Calculated properties

With HISS, we obtain for LiPd2Si (Fm-3m) a softest optical mode frequency at q = 0 (negative if unstable) of 141.2 cm^-1.

With SOGGA11, we obtain for orthorhombic Mg₃SSe₂ (Immm) ((001) plane strained biaxially by -1%) an energy difference ΔE with respect to the unstrained lattice of 1.922 meV atom⁻¹ and an average in-plane stress (tensile positive) of -1.503 GPa.

Calculations on triclinic CsGaBr₃ (P1̄) with DFT (PBEsol) yield an average high-frequency dielectric constant of 3.130 and a direction-averaged n(0) of 1.769.

With DFT (r2SCAN), we obtain for rhombohedral Sr₂IrCu (R3m) a softest optical mode frequency at q = 0 (negative if unstable) of 80.73 cm^-1.